DFT results

According to r2SCAN+rVV10, molybdenum pentafluoride in #15 has an enthalpy of formation of -2.65 eV per atom. Experiment gives MoF5 (monoclinic, C2/m) a formation enthalpy of -1387.4 kJ/mol (298 K).
According to r2SCAN, In5GaCa in #123 has an enthalpy of formation of -0.20 eV per atom.
According to r2SCAN, Al4CuNiIr2 in #65 has an enthalpy of formation of -0.74 eV per atom.
At the r2SCAN level, In2AlBi3 in Cm shows an enthalpy of formation of 0.09 eV per atom.
According to HSE06, TaW2Si2C5 in #156 has an enthalpy of formation of 0.29 eV per atom.
At the RPA@r2SCAN level, NbFeAs in F-43m shows an enthalpy of formation of -0.52 eV per atom.
According to BLYP, IrAg2Cu3 in P2/m has an enthalpy of formation of 0.16 eV per atom.
According to PBEsol, Pb2SnSTeSe in Imm2 (remark: doubtful: it relaxed to a cell whose proportions differ from the given one's by over 8%) has an enthalpy of formation of -0.43 eV per atom.
According to LDA, Hg2Sn2SeTe3 in #160 (remark: doubtful: it includes the strain energy of another functional's geometry) has an enthalpy of formation of -0.24 eV per atom.
According to PBEsol, Pt5Ba in #191 has an enthalpy of formation of -0.47 eV per atom.
At the PBEsol level, LiPd2Ca2 in #71 shows an enthalpy of formation of -0.57 eV per atom.
According to rVV10, Zr4Nb4Sn3Ge in Amm2 (remark: doubtful: it includes the strain energy of another functional's geometry) has an enthalpy of formation of -0.37 eV per atom.